transition-state theory on rev-vdW-DF2//r²SCAN+rVV10 gives TiBr4 adsorbed on a full inhibitor layer of (dimethylamino)trimethylsilane (bound by SiMe3(NMe2) → SiC5H14N* + ½ H2; 1.9 per nm²) on clean Ru(0001) (surface cell area 1.57 nm², p = 10 Pa) (remark: not checked against measurements; it binds more strongly between the inhibitors; the adsorbed precursor is ionized, so this holds only at about one per cell; with estimated vibrations) a log10 of the equilibrium fractional coverage by the intact molecule at 400 °C, ignoring reactions of -9.1. transition-state theory on r²SCAN+rVV10 gives the reaction [C4H9S]* + WOCl4 → Cl* + [C4H9S]WOCl3* at a full inhibitor layer of butanethiol (bound by BuSH → C4H9S* + ½ H2; 5.6 per nm²), less one molecule per cell, on pristine (100) surface of TiN (surface cell area 1.78 nm², p = 10 Pa) (remark: not checked against measurements; from a constrained structure, not a true saddle; other bonds change too; the adsorbed precursor is ionized, so this holds only at about one per cell; the product can fall back, so it assumes a further step that takes 1 s; the reference layer relaxed to a lower form; the top may be a constrained point on the way into the layer; with estimated vibrations) a log10 of the site-normalised net rate (s⁻¹) at 250 °C, parallel reactions not considered of 2.1, a log10 of the site-normalised net rate (s⁻¹) at 400 °C, parallel reactions not considered of -1.4 and a log10 of the site-normalised net rate (s⁻¹) at 550 °C, parallel reactions not considered of -3.7.